{"formula": "wurtzite-derived MgGeN₂ (100)", "case": "5.5 Å film", "xc": "HSE03", "electron affinity (EA) [eV]": 3.10}
{"formula": "tetragonal MnFe₂Ni", "sg": "P4/mmm", "xc": "DFT (PBE)", "remark": "doubtful", "density of states within about 0.2 eV of the Fermi energy [states/eV per atom]": 1.068, "average vF [10⁵ m/s]": 3.144, "spin polarisation near the Fermi level [%]": 8.82, "maximum local spin moment [μB]": 1.663}
{"formula": "BaSrZn2Ge2", "sg": "P-6m2", "case": "neutral Ge interstitial, 24-atom cell, from the pure elements", "xc": "optB88-vdW", "energy of formation [eV]": 1.16}
{"formula": "tetragonal ordered In₀.₆Ga₀.₄P", "sg": "I4̄m2", "xc": "DFT (PBE)", "C13 [GPa]": 49.00, "C33 [GPa]": 101.1, "C44 [GPa]": 47.67, "polycrystalline Poisson's ratio ν (Hill average)": 0.262, "estimated Vickers hardness (empirical correlation) [GPa]": 5.615, "polycrystalline longitudinal sound velocity [km/s]": 5.112}
{"formula": "monoclinic ordered TiSi₀.₅Ge₀.₅ (100)", "sg": "C2/m", "case": "8.7 Å film", "xc": "WC", "density of states within about 0.2 eV of the Fermi energy [states/eV per atom]": 0.751}
{"formula": "AlN (101̄0)", "case": "8.1 Å film", "xc": "SCAN", "computed minimum direct energy gap [eV]": 3.066, "measured": "bulk AlN (P63mc): band gap = 6.0 eV (direct)"}
{"formula": "orthorhombic ordered W₀.₇₅Mo₀.₂₅SSe", "sg": "Pmm2", "case": "neutral V_W (site 1 of 3), 24-atom cell, from the pure elements", "xc": "PBE+D3(BJ)", "energy of formation [eV]": 6.30}
{"formula": "BiSbTe₃", "case": "neutral V_Te (next to 1 Bi and 2 Sb) in a sheet, 20-atom cell", "xc": "PBE+rVV10L", "remark": "doubtful", "electron affinity (EA) [eV]": 4.39}
{"formula": "hexagonal Mn₃Ir (101̄0)", "sg": "P6₃/mmc", "case": "8.9 Å film", "xc": "MACE-MPA-0 (machine-learned potential)", "surface formation energy [J m-2]": 2.56}
{"formula": "Ga4Al2As3P3", "sg": "P1", "xc": "MACE-MPA-0 (machine-learned potential)", "mean atomic volume [A^3/atom]": 22.2}
{"formula": "Ag2InSn", "sg": "P4/mmm", "xc": "AM05", "density of states within about 0.4 eV of the Fermi energy [states/eV per atom]": 0.344}
{"formula": "ZrRuP", "sg": "P31m", "case": "neutral P vacancy (next to 6 Ru and 3 Zr), 27-atom cell, from the pure elements", "xc": "DFT (PBEsol)", "energy of formation [eV]": 2.68}
{"formula": "Sc₃Sb₃SeS₂Te₆", "case": "freestanding sheet", "xc": "DFT (PBEsol)", "remark": "doubtful", "electron affinity (EA) [eV]": 3.47}
{"formula": "CdI2-type HfS₂", "case": "freestanding sheet, 2 layers", "xc": "PBE+D3(BJ)", "electron band mass [mₑ]": 0.43}
{"formula": "tetragonal LaCu₂Ge₂ (100)", "sg": "I4/mmm", "case": "8.4 Å film", "xc": "DFT (PBE)", "workfunction [eV]": 3.85}
{"formula": "HT-LiCoO₂", "case": "neutral Hᵢ, 28-atom cell", "xc": "DFT (PBEsol)", "net spin magnetic moment per cell [μB]": 0.994, "maximum local spin moment [μB]": 0.277}
{"formula": "monoclinic SnGeSiN₄", "sg": "P2₁/m", "xc": "HSE03", "computed minimum direct energy gap [eV]": 3.021}
{"formula": "trigonal CuZnS₂", "sg": "P3m1", "xc": "PET-OMat-S (machine-learned potential)", "remark": "without LO-TO splitting", "highest Γ-point phonon frequency [cm^-1]": 308}
{"formula": "trigonal ordered W₀.₅Mo₀.₅Se₁.₅Te₀.₅", "sg": "P3m1", "case": "neutral V_W, 24-atom cell", "xc": "DFT (PBEsol)", "computed electronic gap between occupied and empty levels [eV]": 0.000}
{"formula": "cubic KNaSbNbO₆", "sg": "F4̄3m", "xc": "DFT (PBE)", "θD from elastic constants [K]": 671.1}
{"formula": "cubic SiP₂", "case": "neutral V_P, 24-atom cell", "xc": "DFT (PBEsol)", "density of states within about 0.4 eV of the Fermi energy [states/eV per atom]": 0.199}
{"formula": "cubic NbP₂O₇", "sg": "Pa3̄", "case": "vanadium at the Nb position, 1 in 4", "xc": "DFT (PBEsol)", "remark": "doubtful", "substitution energy [eV]": -0.50}
{"formula": "monoclinic HfTi₂VO₈", "sg": "P2/m", "case": "neutral Liᵢ, 24-atom cell", "xc": "r2SCAN meta-GGA", "computed largest gap near EF [eV]": 1.298, "computed electronic gap between occupied and empty levels [eV]": 0.161}
{"formula": "orthorhombic CoNiGeSi", "sg": "Pmc2₁", "xc": "DFT (PBEsol)", "mean atomic volume [A^3/atom]": 12.2}